Calculated properties

Crystal	Space group	Functional	Result
tetragonal NiAuGa$_2$Te$_4$	I$\bar{4}$, tetragonal	r2SCAN+rVV10	volume 27.8 A^3/atom
monoclinic C$_{12}$H$_{22}$F$_3$OP	Cc, monoclinic	r2SCAN+rVV10	electron DOS effective mass 11 m_0; 300 K effective density of conduction-band states N$_C$ 9.7e+20 cm^-3; E$_{CB2}$ − E$_{CB1}$ 0.00 eV; effective mass of holes 19 m_0; m$_{dh}$* 14 m_0; 300 K effective density of valence-band states N$_V$ 1.3e+21 cm^-3
monoclinic C$_{13}$H$_{22}$O$_2$	Cc, monoclinic	r2SCAN+rVV10	average electron effective mass 7.40 m_0
orthorhombic La$_2$Ag$_3$Au	Pmm2, orthorhombic	r2SCAN	E$_{form}$ -0.46 eV per atom
C14H11Cl2NO	Cc	r2SCAN+rVV10	N 2p PDOS per atom integrated over occupied states 3.7; mean energy of the filled nitrogen 2p states measured from the valence band edge -5.71 eV; Cl 3p PDOS per atom integrated over occupied states 5.1; mean energy of the filled chlorine 3p states measured from the valence band edge -3.21 eV
tetragonal Y$_2$PdPt$_9$	P4/mmm, tetragonal	r2SCAN	principal component of the electric field gradient at the yttrium site -0.68 ×10²¹ V/m²; EFG asymmetry parameter η at the Y site 0.00; principal component of the electric field gradient at the palladium site -3.34 ×10²¹ V/m²; EFG asymmetry parameter η at the Pd site 0.00; abs(C$_Q$) for Pd 53.2 MHz; position of the highest-frequency peak in the palladium NQR spectrum 16.0 MHz
hexagonal Mn$_4$ZnC$_2$As	P$\bar{6}$m2, hexagonal	r2SCAN	shortest Mn–C bond length 1.95 Å; shortest Mn–As bond length 2.48 Å; shortest Mn–Zn bond length 2.68 Å
Mg4RuPtGe2	P-6m2	r2SCAN	lightness in the CIE L*a*b* color space 75; CIELAB a* (+ red, − green) 1; color parameter b* 1; C* (CIELAB color) 1
orthorhombic MoCoNi$_{14}$	Amm2, orthorhombic	r2SCAN	volume 10.8 A^3/atom
tetragonal Ti$_4$VRh$_3$	I4/mmm, tetragonal	r2SCAN	volume-specific absorption cross-section σ$_{abs}$/V of a small sphere in H₂O (400–700 nm) 13 μm²/μm³; volume-specific absorption cross-section σ$_{abs}$/V of a small sphere in H₂O (700–1350 nm) 2.7 μm²/μm³
monoclinic C$_2$H$_6$TeI$_2$ (dimethyltellurium diiodide)	C2/c, monoclinic	r2SCAN+rVV10	average Bader charge of C -0.40 e; average Bader charge of H 0.08 e; average Bader charge of Te 1.11 e; average Bader charge of I -0.40 e
Cs2RbZnF6	Fm-3m	r2SCAN	E$_{form}$ -2.63 eV per atom
monoclinic SiP (silicon monophosphide)	C2/m, monoclinic	r2SCAN+rVV10 shifted to the HSE06 gap	n(589 nm) at 26° from the a axis 3.18; n (λ = 589 nm, E at 43° to c) 3.33; n (E ∥ b, λ = 589 nm) 3.42
monoclinic C$_5$H$_5$ClN$_2$	P2$_1$/c, monoclinic	r2SCAN+rVV10 shifted to the HSE06 gap	long-wavelength limit of the optical refractive index n$_∞$ 1.85; high-frequency dielectric constant 3.41; 589 nm refractive index 1.91; static electronic birefringence 0.379; birefringence at a wavelength of 589 nm 0.425; Abbe coefficient 19
tetragonal Hf$_2$TiPd$_4$Sb$_4$	I$\bar{4}$2m, tetragonal	r2SCAN	hole effective mass in the ab plane 0.38 m_0; effective hole mass along the crystallographic c axis 24 m_0
tetragonal BaAu$_2$Zn$_9$	I4$_1$/amd, tetragonal	r2SCAN	bandwidth of hyperbolic dispersion 0.00 eV; mean imaginary part of the interband dielectric function from 800 to 2500 nm 52
tetragonal Pd$_2$PtAu	P4/mmm, tetragonal	r2SCAN	net magnetization 0.24 μB per atom
monoclinic ZnV$_3$O(PO$_4$)$_3$	P2$_1$, monoclinic	r2SCAN+U shifted to the HSE06 gap	calculated absorption onset relative to the band gap 0.00 eV; threshold energy for direct absorption of 10 per micrometer 2.78 eV; direct-transition absorption coefficient α(589 nm) 0.00 per μm; limiting efficiency of a 0.5-micrometre-thick solar cell based on the direct absorption spectrum 15.6 %
C6H6N2O4	Pc	r2SCAN+rVV10	m*$_h$ (23° off [101]) 7.9 m_0; hole effective mass along the b axis 8.1 m_0; hole eff. mass (27° from a) 22 m_0
orthorhombic Y$_2$Pd$_4$Zn$_5$	Fmmm, orthorhombic	r2SCAN	lightness in the CIE L*a*b* color space 78; CIELAB a* (+ red, − green) 5; color parameter b* 8; C* (CIELAB color) 9
tetragonal Nb$_2$RhZn	P4/mmm, tetragonal	r2SCAN	bandwidth of hyperbolic dispersion 0.00 eV; mean imaginary part of the interband dielectric function from 800 to 2500 nm 54
LaCoRuSi2	I-4m2	r2SCAN	interband imaginary permittivity ε″ at 0.5 eV 27; interband imaginary permittivity ε″ at 0.75 eV 30; interband imaginary permittivity ε″ at 1 eV 23; interband imaginary permittivity ε″ at 1.25 eV 18; interband imaginary permittivity ε″ at 1.5 eV 17; interband imaginary permittivity ε″ at 2 eV 16
rhombohedral Nb$_2$V$_3$Ge	R$\bar{3}$m, rhombohedral	r2SCAN	Nb 4d PDOS per atom integrated over occupied states 4.3; DOS-weighted average of E − E$_F$ over occupied Nb 4d states -1.76 eV; V 3d PDOS per atom integrated over occupied states 4.0; DOS-weighted average of E − E$_F$ over occupied V 3d states -1.49 eV; Ge 4s PDOS per atom integrated over occupied states 1.3; DOS-weighted average of E − E$_F$ over occupied Ge 4s states -9.71 eV
triclinic C$_{18}$H$_{32}$Cl$_2$CoN$_{12}$O$_4$	P$\bar{1}$, triclinic	r2SCAN+rVV10	volume 9.6 A^3/atom
Zr2BiSb2	P4/mbm	r2SCAN	average Bader charge of Zr 1.41 e; average Bader charge of Bi -0.60 e; average Bader charge of Sb -1.11 e
hexagonal HfZr$_2$B$_6$	P6/mmm, hexagonal	r2SCAN	reflectance at 450 nm 50 %; reflectance at 550 nm 52 %; reflectance at 633 nm 53 %; reflectance at 650 nm 54 %
Li4Co3MnO8	P-1	r2SCAN+U	m*$_h$ (8° off [110]) 1.1 m_0; m*$_h$ (22° off [1$\bar{1}$0]) 8.1 m_0
hexagonal Zr$_4$C$_2$BiS	P$\bar{6}$m2, hexagonal	r2SCAN	real part ε$_1$ of the complex permittivity for 633 nm light -2.1; absorptive part ε$_2$ of the complex permittivity for 633 nm light 17
C17H16N2	P-1	r2SCAN+rVV10 shifted to the HSE06 gap	long-wavelength limit of the optical refractive index n$_∞$ 1.80; high-frequency dielectric constant 3.23; 589 nm refractive index 1.85; static electronic birefringence 0.258; birefringence at a wavelength of 589 nm 0.305; Abbe coefficient 19
orthorhombic LiClO$_4$ (lithium perchlorate)	Pnma, orthorhombic	r2SCAN shifted to the HSE06 gap	refractive index along the a axis at 589 nm 1.59; n (E ∥ b, λ = 589 nm) 1.60; refractive index for 589 nm light polarised parallel to the c-axis 1.60
monoclinic Cs$_2$Li$_2$GeCl$_6$	C2/m, monoclinic	r2SCAN+rVV10	average electron effective mass 0.67 m_0
tetragonal LaCo$_2$B$_2$C	I4/mmm, tetragonal	r2SCAN	lightness in the CIE L*a*b* color space 80; CIELAB a* (+ red, − green) -2; color parameter b* 4; C* (CIELAB color) 5